niobium trisulfide-I in P-1, Cl_S defect, 2i site at (0.04, 0.13, 0.84)
functional: DFT-HSE06
transition level (+/-) above Ev: 0.46 eV
transition level (+/-) below Ec: 0.63 eV

CuPt-ordered Ga2AsP, Cr_Ga defect, site 3a: 0 0 0
functional: r2SCAN with HSE06 band edges
donor level (+/0) above Ev: 0.32 eV
donor level (+/0) below Ec: 1.53 eV
acceptor level (0/-) above Ev: 0.99 eV
acceptor level (0/-) below Ec: 0.87 eV
double acceptor level (-/2-) above Ev: 1.69 eV
double acceptor level (-/2-) below Ec: 0.17 eV

C-type lanthana, N_O defect
functional: r2SCAN with HSE06 band edges
triple donor level (3+/2+) above Ev: 1.03 eV
triple donor level (3+/2+) below Ec: 3.90 eV
acceptor level (0/-) above Ev: 2.19 eV
acceptor level (0/-) below Ec: 2.73 eV

grossular garnet Ca3Al2Si3O12, Al_Si defect
functional: DFT-HSE06
remark: further charges may be stable
acceptor level (0/-) above Ev: 0.96 eV
acceptor level (0/-) below Ec: 6.10 eV